Simulation summary

* SnRhS (P21/c, no. 14): MACE-MPA-0 (machine-learned potential) formation energy -0.53 eV/atom
* CdZnS2 (R3m): PET-OMat-S (machine-learned potential) formation energy -0.70 eV/atom
* Ga3Al3Rh4Ir2 (Pmmm, no. 47), 1 + 1 superlattice: HSE06 hybrid DFT formation energy -1.06 eV/atom
* Ni3Sb (P63/mmc, no. 194): r2SCAN meta-GGA formation energy -0.10 eV/atom; vs measured: Ni3Sb (δ, Pmmn): formation enthalpy -75.3 kJ/mol
* PtPdSi (P4/nmm, no. 129), 1 + 1 superlattice: WC formation energy -0.65 eV/atom
* Pd2Lu2Li2SiGe (R3m, no. 160), 2 + 2 superlattice: DFT-LDA (remark: doubtful: it includes the strain energy of another functional's geometry) formation energy -0.76 eV/atom
* Ni3Co3Ru2Ta2Ti2 (R3m, no. 160), 1 + 1 superlattice: MACE-MPA-0 (machine-learned potential) formation energy -0.27 eV/atom
* AgMgP (P4/nmm, no. 129): r2SCAN meta-GGA formation energy -0.34 eV/atom
* Sr2Fe2Bi2N (C2/m): DFT-LDA (remark: not the ground state; doubtful) formation energy -0.54 eV/atom
* Au2InSb (Amm2, no. 38): PET-OMAD-S (machine-learned potential) formation energy -0.13 eV/atom
* Sn2Au3Ag3 (Pmm2, no. 25), 1 + 1 superlattice: rev-vdW-DF2 (remark: doubtful: it includes the strain energy of another functional's geometry) formation energy -0.04 eV/atom
* Ag2CuNi (Cmmm), 1 + 1 superlattice: r2SCAN meta-GGA (remark: doubtful: it includes the strain energy of another functional's geometry) formation energy 0.16 eV/atom